First-principles data

[r2SCAN+rVV10] zinc blende Al0.67Sc0.33N with P on 8.33% of the anion sites, stress-free, one quasi-random Al32Sc16P4N44 cell: effective coordination number of P = 4.0, mean bond length of P = 2.316 Å